{"compound": "tetragonal Cu4Pd8Sr", "space_group": "#139", "method": "DFT (r2SCAN)", "states at the Fermi level [per eV per atom]": 0.57}
{"compound": "tetragonal AlCuAsO", "space_group": "#129", "method": "DFT (r2SCAN)", "states at the Fermi level [per eV per atom]": 0.18}
{"compound": "tetragonal Fe8V4La", "space_group": "#139", "method": "DFT (r2SCAN)", "states at the Fermi level [per eV per atom]": 0.46}
{"compound": "orthorhombic Au4Ca4Sr3", "space_group": "#71", "method": "DFT (r2SCAN)", "states at the Fermi level [per eV per atom]": 0.70}
{"compound": "hexagonal Rh5B4", "space_group": "#194", "method": "DFT (r2SCAN)", "states at the Fermi level [per eV per atom]": 0.43}
{"compound": "hexagonal RuV3Ti2", "space_group": "#194", "method": "DFT (r2SCAN)", "states at the Fermi level [per eV per atom]": 0.51}
{"compound": "tetragonal Al2Ag2Sr", "space_group": "#139", "method": "DFT (r2SCAN)", "states at the Fermi level [per eV per atom]": 0.48}
{"compound": "CaLa4Te5", "space_group": "I4/m", "method": "r2SCAN+rVV10", "states at the Fermi level [per eV per atom]": 0.55}